Computed values

Task: estimate the harmonic transition-state theory on r²SCAN+rVV10//rev-vdW-DF2 result for PtCl2(CO)2(ads) → PtCl2(CO)(ads) + CO(ads) on PtSi(011) with Si termination, axes b < a < c (remark: the same calculation in rev-vdW-DF2 missed its lab check on barriers; a pose with a barely broken bond is lower; it probably has a faster way to split; only an estimate, as no saddle converged).
Answer: log10 of the forward rate constant in s⁻¹ (200 °C) 12.2, log10 of the forward rate constant in s⁻¹ (300 °C) 12.3 and log10 of the forward rate constant in s⁻¹ (400 °C) 12.4

Q: What does r²SCAN on HSE06 geometries give for the point defect V_Sn in rutile SnO2 (charge -1, spin 1/2, about C1 symmetry, nucleus: O with 1 O at 1.31 Å and 2 Sn at 2.25 to 2.26 Å, 1.31 Å from the atom with the most spin) (remark: the state is in doubt)?
A: The quadrupole coupling eQVzz/h of ¹⁷O is -13.7 MHz and the net spin on the atom (in its Voronoi cell) is 0.339 electrons.

Task: estimate the LAK result for Al6Re (Cmcm, #63) (remark: not checked against measurements).
Answer: product ρλ of resistivity and mean free path (constant mean free path, along a) 50.4 ×10⁻¹⁶ Ω m², product ρλ of resistivity and mean free path (constant mean free path, along b) 26.5 ×10⁻¹⁶ Ω m², product ρλ of resistivity and mean free path (constant mean free path, along c) 21.7 ×10⁻¹⁶ Ω m² and product ρλ of resistivity and mean free path (constant mean free path, averaged over directions) 28.9 ×10⁻¹⁶ Ω m²

Q: What does PBEsol ΔSCF on r²SCAN+rVV10 geometries give for a C atom (bonded to 2 O, and to O of the surface) of intact adsorbed CO2 on bare α-Al2O3(0001) (coverage 0.73 per nm²) (remark: not checked against measurements; less sure, as electrons probably drifted into a level that the hole pulls down)?
A: The core-level C 1s binding-energy shift (relative to C bonded to 2 O in gaseous CO2) is -1.82 eV.

Q: What does transition-state theory on optB88-vdW//r²SCAN+rVV10 give for bis(cyclopentadienyl)cobalt adsorbed on a full inhibitor layer of (dimethylamino)trimethylsilane (bound by SiMe3(NMe2) → SiC5H14N* + ½ H2; 2.0 per nm²) on bare Co(0001) slab (1.47 nm² supercell) (remark: not checked against measurements; its electronic state is in doubt; with estimated vibrations)?
A: The Arrhenius activation energy of molecular desorption (250 °C) is 0.77 eV, the log10 of the rate constant of molecular desorption in s⁻¹ (150 °C) is 7.3, the log10 of the rate constant of molecular desorption in s⁻¹ (250 °C) is 9.0 and the log10 of the rate constant of molecular desorption in s⁻¹ (350 °C) is 10.2.

Q: What does rev-vdW-DF2//r²SCAN+rVV10 give for the reaction HfCp2Me2 → Hf(C5H5)2Me* + Me* (HfCp2Me2 = bis(cyclopentadienyl)dimethylhafnium) on amorphous HfO2 surface with an OH density of 6.7 nm⁻² (1.19 nm² supercell) (remark: r2SCAN+rVV10 missed its lab check on barriers; a lower path may exist; one patch of a glass that a learned potential made)?
A: The activation barrier (from the adsorbed state) is 1.38 eV and the transition-state energy (relative to the separated reactants) is 0.37 eV.

Q: What does PBE0-D3(BJ)//ωB97X-D3(BJ) give for gaseous AlCl3(thf) (name: trichloro(tetrahydrofuran)aluminium) (remark: not checked against measurements)?
A: The vertical ionization energy is 10.24 eV and the adiabatic ionization energy is 9.73 eV.

Task: estimate the DFT (r2SCAN) result for dual cation-doped m-ZrO2 (P21/c) with La on 6.25% and Al on 6.25% of cation sites and charge-compensating vacancies on 3.12% of O sites (fully relaxed Zr28La2Al2O62 supercell, one special quasi-random structure) (remark: not checked against measurements; the polar phase is strongly distorted).
Answer: energy relative to the polar Pca21 phase -25.1 meV per formula unit

Q: What does r²SCAN with semicore states give for an O atom (bonded to 1 Ga and 2 Zn at 1.83 to 2.04 Å) in low-density a-InGaZnO4 model with ρ = 4.75 g·cm⁻³ (quenched structure 7, no defects) (remark: such values missed their lab check; a learned potential made the glass)?
A: The quadrupole coupling C_Q of ¹⁷O is 4.53 MHz.

Q: What does harmonic transition-state theory on RPBE//rev-vdW-DF2 give for the dissociation of adsorbed CH3CH2CHC into adsorbed CH3CHCHC and adsorbed H on the Si-terminated (021) surface of C49-TiSi2 (indexed with a < c < b)?
A: The log10 of the forward rate constant in s⁻¹ (200 °C) is 4.4, the log10 of the forward rate constant in s⁻¹ (300 °C) is 6.0, the log10 of the forward rate constant in s⁻¹ (400 °C) is 7.0 and the log10 of the backward rate constant in s⁻¹ (300 °C, per site at unit coverages) is 6.9.

Task: estimate the r²SCAN + T-matrix and Boltzmann transport result for the point defect Se_C in 4H-SiC (P6_3mc, #186) (4H, hex. C lattice site, uncharged, 1E+20 defects/cc) (remark: this method missed its lab check).
Answer: mean phonon-defect scattering rate from the mass change alone (2 THz) 0.47 ns⁻¹, mean phonon-defect scattering rate from the mass change alone (3 THz) 3.1 ns⁻¹, mean phonon-defect scattering rate from the mass change alone (4 THz) 15 ns⁻¹, mean phonon-defect scattering rate from the mass change alone (6 THz) 250 ns⁻¹, mean phonon-defect scattering rate from the mass change alone (8 THz) 110 ns⁻¹ and mean phonon-defect scattering rate from the mass change alone (12 THz) 65 ns⁻¹

Task: estimate the ωB97M-V//ωB97X-D3(BJ) result for the gas-phase dissociation SiF2(NEtMe)⁻ → SiF2 + NEtMe⁻ (remark: not checked against measurements).
Answer: dissociation energy at 0 K 3.16 eV

Task: estimate the RPBE//rev-vdW-DF2 result for the elementary step CH3CH2OH* → CH3CHOH* + H* on F-covered Mo(110) with 10.7 preadsorbed F atoms per nm² (surface cell area 1.12 nm²) (remark: the layer rearranges into a higher form than its reference, and a lower one may exist; the layer has a lower arrangement that the search missed; the barrier may be too high, as the path starts above the reactants' lowest state).
Answer: reverse activation barrier from the separately adsorbed products 1.08 eV

Task: estimate the hybrid DFT (HSE06) result for a Si dangling bond (backed by three C) with N in place of the Si near the interface of Al2O3 on 4H-SiC(0001) (0.9 Å into the 4H-SiC from interface 1, the Si face, (0001), of 4H-SiC against Al2O3) (remark: one site in one model; this method missed its lab check).
Answer: isotropic N-14 hyperfine coupling of the atom with the most spin (charge state +1) 50.6 MHz

Q: What does RPBE//r²SCAN+rVV10 give for the etch step (*Si)2SiF2 + HCl(g) → (*Si)SiClF2 + *SiH (HCl breaking the Si-Si back bond; once the site has reacted with 1 HF) on Si(111) with a full layer of H, one on each top Si atom (1.15 nm² surface cell) (remark: r2SCAN+rVV10 missed its lab check on barriers)?
A: The activation barrier (from the adsorbed state) is 1.73 eV, the transition-state energy (relative to the separated reactants) is 1.73 eV and the reverse barrier is 1.85 eV.

Q: What does CCSD(T)//ωB97X-D3(BJ) give for the gas-phase dissociative electron attachment e⁻ + SeI2 → SeI⁻ + I (remark: not checked against measurements)?
A: The thermochemical threshold energy at 0 K is -1.01 eV.

Task: estimate the optB88-vdW//r²SCAN+rVV10 result for the reaction Hf(NMe2)4 → Hf(NMe2)3* + NMe2* (Hf(NMe2)4 = tetrakis(dimethylamido)hafnium) at a full inhibitor layer of pyrrole (bound by pyrrole → C4H4N* + ½ H2; 4.7 per nm²) on bare W(110) slab (1.48 nm² supercell) (remark: not checked against measurements; from a constrained structure, not a true saddle).
Answer: transition-state energy (relative to the separated reactants) 3.60 eV, activation barrier (from the adsorbed state) 4.88 eV and shift of the transition-state energy by the inhibitor (inhibited less uninhibited surface, each at its best site) 6.56 eV

Q: What does DD-PBE0 on HSE06 geometries give for Zn_i-N_O in zincite (ZnO) (charge +2, spin 1/2, about C1 symmetry, nucleus: Zn with 3 O at 1.95 to 1.97 Å and 1 N at 2.09 Å, 2.09 Å from the atom with the most spin)?
A: The quadrupole coupling eQVzz/h of ⁶⁷Zn is 17.1 MHz and the net spin on the atom (in its Voronoi cell) is 0.040 electrons.

Task: estimate the spin-polarized r²SCAN+rVV10 on geometries relaxed without spin result for a parallel-plate capacitor of wurtzite-type Al0.67Sc0.33N(0001) with both Pt(111) plates grounded (10-cation-layer monodomain film, zigzag-chain ordering of the minority cation, abrupt interfaces, face-centered cubic platinum strained to match) (remark: the same calculation in r2SCAN+rVV10 missed its lab check; includes any change in the interface's bonding).
Answer: change in the electron barrier on polarization switching (pointing away from the electrode minus toward it) -0.32 eV

Task: estimate the r²SCAN+rVV10 result for In_Se in free-standing monolayer InSe (remark: such values missed their lab check).
Answer: transition level above valence band (0/-1) 1.66 eV, transition level below conduction band (0/-1) 0.41 eV and transition level relative to the vacuum level (0/-1) -4.61 eV

Q: What does rev-vdW-DF2 give for the dissociation of adsorbed CCHCH2CCCH2CH2CHO into adsorbed CCHCH2CCCH2CH2CO and H on Ru(0001) (remark: this method missed its lab check)?
A: The activation barrier from the adsorbed reactant is 0.27 eV.

Task: estimate the scalar-relativistic LDA result for an isolated system of one neutral krypton atom and one neutral tantalum atom (lowest-energy state found, with respect to the isolated atoms) (remark: not checked against measurements; lacks spin-orbit coupling, which matters here).
Answer: interaction energy (1.8 Å apart) 7.793 eV, interaction energy (2 Å apart) 3.099 eV, interaction energy (2.2 Å apart) 1.085 eV, interaction energy (2.4 Å apart) 0.287 eV, interaction energy (2.6 Å apart) -0.001 eV and interaction energy (2.8 Å apart) -0.098 eV

Task: estimate the r²SCAN with semicore states result for an In atom (bonded to 4 O at 2.04 to 2.12 Å) in a-InGaZnO (In:Ga:Zn = 4:2:3) (quenched structure 2, no defects) (remark: such values missed their lab check, which had only other elements; a learned potential made the glass).
Answer: quadrupole coupling C_Q of ¹¹⁵In -286 MHz

Q: What does detailed balance with unit sticking on optB88-vdW//rev-vdW-DF2 give for Ir(CH2CHCH2)(CO)3 adsorbed on Si-terminated IrSi(011) (axes b < a < c) (remark: the same calculation in rev-vdW-DF2 missed its lab check on binding energies)?
A: The log10 of the desorption rate constant in s⁻¹ (200 °C) is -8.8, the log10 of the desorption rate constant in s⁻¹ (300 °C) is -3.7 and the log10 of the desorption rate constant in s⁻¹ (400 °C) is -0.1.